Simulation summary

## clean α-Al₂O₃(0001) surface, surface Al atom (bonded to 3 O, and to S of the adsorbate; 0.3 Å above the adsorbate-free surface's top heavy atom) beside intact adsorbed MeSH, adsorbed at an areal density of 0.73/nm²
PBEsol ΔSCF on r2SCAN+rVV10 geometries results
remark: its lab check passed, but had no case like this
Al 2p3/2 relative binding energy (substrate line set to zero): -0.17 eV

## clean (110)-oriented NiAl surface, surface Al atom (bonded to 6 Ni and 4 Al, and to Co of the adsorbate; level with the adsorbate-free surface's top heavy atom) beside intact adsorbed Co(CO)3(NO), adsorbed at an areal density of 1.08/nm²
r2SCAN ΔSCF on r2SCAN+rVV10 geometries results
remark: its lab check passed, but had no case like this
Al 2p3/2 relative binding energy (substrate line set to zero): -0.04 eV
Al 2p3/2 BE shift from the substrate line (initial-state part only): 0.11 eV
final-state term of ΔEB(Al 2p3/2) relative to the substrate peak: -0.15 eV